Mg3AgZn8 in P3m1, No. 156, Va_Zn^{0} (site 2 of 4), 36-atom simulation cell, with respect to the elemental phases | GGA-PBEsol | formation energy: 0.5 eV
post-perovskite MgGeO3 in Cmcm, Mo substituting for Mg, 1 in 6 | PBEsol+DMFT | largest lasting moment of a d shell in the paramagnet: 1.957 μB | largest instantaneous moment of a d shell: 2.174 μB
Zn4HfSn3O12 in P-1, No. 2 | LAK | mean electron effective mass: 0.26 electron masses
Ta3Mo, slab model of the (001) surface, ~11 Å thick ({332} of the parent cubic lattice), outermost Ta replaced by W | r²SCAN | density of states within about 0.2 eV of the Fermi level: 0.742 states/eV per atom
Hf2CoNi6 (001) surface in C2/m, No. 12, 17.8-Å-thick slab | GGA-PBEsol | work function: 5.0 eV
D03-ordered triiron aluminide, Ti_Al, 1-in-8 replacement | r²SCAN (remark: doubtful) | lattice constant a: 5.797 Å | mean distance from the doped site to its 8 nearest neighbours: 2.489 Å | change in volume per atom: 0.970 %
MnPd10 (001) surface in C2/m, No. 12, 11.8-Å-thick slab | GGA-PBEsol | work function: 4.9 eV
LiNbO3-type magnesium titanium trioxide, Fe_Mg, 1-in-8 replacement | BEEF-vdW | net spin moment of the cell: 4 μB | largest spin moment on one atom: 3.605 μB
Sr3GeO5 in I4/mcm, B substituting for Ge, 1 in 4 | r2SCAN+D3(BJ)-ATM | theoretical widest gap near the Fermi level: 3.968 eV | theoretical gap between filled and empty levels: 0.000 eV
germanium ditelluride (110) surface in I-42d, No. 122, 10.3-Å-thick slab | HSE12 | theoretical band gap: 1.0 eV [measured: GeTe2 (phase not stated): optical gap = 0.84 eV (film, annealed at 60 °C, partly crystallised, Tauc plot)]
nickel(II) pyrovanadate in C2/m, No. 12 | r²SCAN | lattice constant a: 6.213 Å | lattice constant b: 8.528 Å | lattice constant c: 4.929 Å
Au2Al (110) surface in Fm-3m, No. 225, 8.5-Å-thick slab | r²SCAN | mean distance to the nearest neighbour: 2.577 Å | distance between the film's outermost nuclei: 6.380 Å | shortest distance between two atoms: 2.547 Å
Mo8Ru in I4/mmm | r²SCAN | lattice constant a: 9.412 Å | lattice constant c: 3.141 Å | density: 10.37 g/cm³ | mean distance to the nearest neighbour: 2.699 Å | shortest distance between two atoms: 2.682 Å
Sc4AgZn2Al (10-10) surface in R-3m, No. 166, 6.8-Å-thick slab | r2SCAN+SOC | density of states within about 0.2 eV of the Fermi level: 0.937 states/eV per atom
LaLuCr2CSi2 in Cmcm, No. 63 | LDA | density of states within about 0.4 eV of the Fermi level: 0.848 states/eV per atom
Ta5WMo4 in P4/mmm | HSE06 | density of states within about 0.2 eV of the Fermi level: 0.624 states/eV per atom
Zr3InC in C2/m, neutral Zr vacancy (14-fold site), 30-atom cell, from the pure elements | WC (remark: doubtful: it includes the strain energy of another functional's geometry) | formation energy: 2.8 eV
YSc2ZrSb2 in I4mm | r²SCAN | lattice constant a: 4.224 Å | lattice constant c: 16.16 Å
CsVMo2O8 (10-10) surface in P-3m1, No. 164, 4.9-Å-thick slab | HISS | ionization potential: 6.6 eV
ordered LiBr0.5I0.5 in Cm, No. 8 | LDA | mean electron effective mass: 0.36 electron masses
B2CS in I-42d, No. 122 | GGA-PBEsol | theoretical band gap: 1.2 eV
NbW3 (110) surface in Fm-3m, No. 225, 6.7-Å-thick slab | WC | theoretical band gap: 0.0 eV
iron platinum in Pmma, No. 51, Va_Fe^{0}, Fe-rich environment, 32 atoms per supercell | r2SCAN+rVV10 (remark: doubtful: it includes the strain energy of another functional's geometry) | formation energy: 1.6 eV
Cu2InAlO4 in C2/m, No. 12, Va_Al^{0}, 32 atoms per supercell | r²SCAN | mean outward shift of the defect site's first shell of neighbours: 0.259 Å | largest shift of a host atom: 0.424 Å
ZrAuGa in P63mc, (11-20) surface, 6.5 Å film | HSE03 | theoretical band gap: 0.0 eV
LaYAgZn in F-43m, Au substituting for Ag, 1 in 8 | PET-OMat-S (machine-learned potential) | substitution energy: -1.1 eV
ordered ScIn0.8Ga0.2 in P4/mmm, No. 123 | BEEF-vdW | density of states within about 0.4 eV of the Fermi level: 0.871 states/eV per atom
Y2PdAs2 in P63mc | rMS-RPBEl | density of states within about 0.2 eV of the Fermi level: 0.180 states/eV per atom
FePd3Au in C2/c | HSE06 | theoretical band gap: 0.0 eV
Ni2HfGe2 (100) surface in P4/nmm, No. 129, 5.6-Å-thick slab | LDA (remark: doubtful: it includes the strain energy of another functional's geometry) | surface energy: 1.9 J/m²
Pt4Cu3Al3 (11-20) surface in P3m1, No. 156, 6.2-Å-thick slab | GGA-PBEsol | surface energy: 1.5 J/m²
MgSc2SnO6, slab model of the (10-10) surface, film thickness ~9 Å, plane indexed on the ordered lattice, Ga replacing the outermost Sc atoms | GGA-PBEsol | mean distance to the nearest neighbour: 1.991 Å | height between the outermost atoms: 7.401 Å | distance from a replaced site to the nearest atom of the rest of the film: 1.782 Å